## gaseous GaF3(NCMe), name: (acetonitrile)trifluorogallium
binary-encounter-Bethe (BEB) theory on Hartree-Fock orbitals with an ωB97M-V threshold results
remark: not checked against measurements; its ionization threshold is unsure
electron-impact TICS at 200 eV: 9.70 Å²
electron-impact TICS at 500 eV: 6.40 Å²
electron-impact TICS at 1000 eV: 4.11 Å²

## Si(100)-(2×1) surface with one NH2 and one H per dimer (all NH2 on the same side of the dimer row), etch step (*Si)2(*SiH)Si(NH2) + HF(g) → (*Si)2(*SiH)SiF + NH3(g) (HF replacing NH2), supercell cross-section 1.18 nm²
r²SCAN+rVV10 results
zero-point vibrational energy (ZPVE) correction to the barrier height from the adsorbed state: 0.04 eV
zero-point correction to the barrier measured from the separated reactants: 0.13 eV
ZPE correction to the reactant adsorption energy: 0.1 eV
ZPVE term in ΔE_r (sep. reactants → sep. products): 0.04 eV

## an isolated pair of neutral Ar and Ag atoms, lowest electronic state found, relative to the separate atoms
scalar-relativistic Hartree-Fock results
remark: not checked against measurements
two-body interaction energy at 2 Å separation: 3.006 eV
two-body interaction energy at 2.2 Å separation: 1.603 eV
two-body interaction energy at 2.4 Å separation: 0.911 eV
two-body interaction energy at 2.6 Å separation: 0.549 eV
two-body interaction energy at 2.8 Å separation: 0.346 eV
two-body interaction energy at 3 Å separation: 0.225 eV

## Sc:ZrO2 in the antipolar Pbca phase, 12.5 cation% Sc, with compensating V_O on 3.12% of O sites, no applied stress, one SQS realization with cell contents Zr28Sc4O62
r²SCAN+rVV10 results
average QTAIM atomic charge of Sc: 2.12 e
average QTAIM atomic charge of Zr: 2.68 e
average QTAIM atomic charge of O: -1.35 e

## unpassivated a-Al2O3 slab without adsorbates, reaction [C4H12NSi]* + Hf(NMe2)4 → NMe2* + [C4H12NSi]Hf(NMe2)3* (Hf(NMe2)4 = tetrakis(dimethylamido)hafnium) at a full inhibitor layer of (dimethylamino)trimethylsilane (bound by SiMe3(NMe2) → SiC4H12N* + CH3*; 0.9 per nm²), simulation cell cross-section 1.11 nm²
ωB97M-V//r²SCAN+rVV10 results
remark: not checked against measurements; a higher saddle may lie on the way; an unconfirmed saddle; one patch of a glass that a learned potential made
energy of the transition state with respect to the separated reactants: -0.15 eV
activation barrier relative to the adsorbed state: 1.10 eV

## second TS of F⁻-induced Ge–Si bond scission in aqueous Ge(SiH3)(OH)2-SiH3 (a molecular model of SiGe), 3 further explicit waters, etchant at 1 mol/L, associative path; at this point: Ge-Si breaks
B3LYP-D4/C-PCM results
r(Ge–Si_leaving): 3.690 Å
unsigned wavenumber of the imaginary mode: 39 cm⁻¹

## CH3CH2CHCH2/Ir(111)
rev-vdW-DF2 results
adsorption zero-point energy difference, adsorbed minus free state: 0.03 eV
net charge of the adsorbed species by Bader analysis: -0.09 e
ΔΦ (after minus before adsorption) at one adsorbate per 1.03 nm²: -0.60 eV
harmonic ν_max of the adsorbate: 3013 cm⁻¹

## Co(Me-amd) adsorbed on Al/Co-terminated CoAl(110), Me-amd: N,N'-dimethylacetamidinate
RPBE//rev-vdW-DF2 results
remark: the same calculation in rev-vdW-DF2 missed its lab check
formation energy relative to Co(s), CH4(g), NH3(g) and H2(g): 5.98 eV

## gas-phase electron-impact dissociative ionization MoO2 + e⁻ → O⁺ + MoO + 2e⁻
CCSD(T)//ωB97X-D3(BJ) results
remark: not checked against measurements; a large triples correction
reaction threshold energy from thermochemistry at 0 K: 19.98 eV

## amorphous In-Zn oxide (In:Zn = 1:3), O atom (bonded to 1 In and 3 Zn; 2.77 Å from the defect) at an O vacancy (charge 0; the missing O was bonded to 3 In and 1 Zn; nearest metals In at 2.0 Å, In at 2.0 Å, In at 2.7 Å, Zn at 2.7 Å and Zn at 2.9 Å)
r2SCAN meta-GGA results
remark: not checked against measurements; a learned potential made the glass; it may ionize in a larger cell; with the core hole its sign may differ
O 1s binding energy shift in the initial-state approximation, relative to the O mean in the pristine film: 0.11 eV
initial-state ΔBE(O 1s) vs. the same atom without the defect: 0.09 eV

## gas-phase dissociation AlMe2(OAc) → AlMe2 + OAc
PBE0-D3(BJ)//ωB97X-D3(BJ) results
remark: not checked against measurements
BDE at 0 K: 5.72 eV

## reaction CHNH* → CH* + NH* on Si-terminated MnP-type RhSi(011) (axes b < a < c)
RPBE//rev-vdW-DF2 results
E_TS − E_IS, with the adsorbed reactant as initial state: 1.88 eV